First-principles data

* gaseous Te(OH)⁻, singlet, anion of: hydroxotellurium: ωB97X-D3(BJ) zero point energy (ZPE) 0.333 eV
* gaseous CH3⁻, singlet, anion of: methyl radical: ωB97X-D3(BJ) zero point energy (ZPE) 0.783 eV
* gaseous ZrH⁺, triplet, cation of: zirconium monohydride: ωB97X-D3(BJ) zero point energy (ZPE) 0.108 eV, harmonic wavenumber (ωe) 1750 cm⁻¹
* gaseous i-C3F7I⁺, doublet, cation of: heptafluoro-2-iodopropane: ωB97X-D3(BJ) zero point energy (ZPE) 1.062 eV
* gaseous Rh(thd), name: (2,2,6,6-tetramethyl-3,5-heptanedionato)rhodium: ωB97X-D3(BJ) (remark: a ground state's spin is unsure) zero point energy (ZPE) 7.738 eV
* gaseous SiCl3(OAc), name: (acetato)trichlorosilane: ωB97X-D3(BJ) zero point energy (ZPE) 1.587 eV
* gaseous TeHF, name: fluorohydridotellurium: ωB97X-D3(BJ) zero point energy (ZPE) 0.219 eV
* gaseous AuCl(CO), name: carbonylchlorogold: ωB97X-D3(BJ) zero point energy (ZPE) 0.255 eV, ω_min (harmonic) 83 cm⁻¹, highest vibrational frequency in the harmonic approximation 2255 cm⁻¹